With PBEsol, we obtain for Mn5In in Cmmm a mean density of states in a window of roughly ±0.2 eV centred on EF of 0.990 states/eV per atom, a spin polarization around the Fermi energy of 2.14 %, a G_Hill of 96.61 GPa, a Hill-averaged Young's modulus of 247.2 GPa, a largest local magnetic moment (spin contribution) of 3.084 μ_B and a Poisson's ratio (Voigt–Reuss–Hill average) of 0.279.
Calculations on orthorhombic tridymite (SiO2) in C2221 (+2% uniaxial strain along [100]) with PET-OMat-S (machine-learned potential) yield an energy difference ΔE with respect to the unstrained lattice of 1.273 meV atom⁻¹ and a uniaxial normal stress (compression negative) of 1.243 GPa.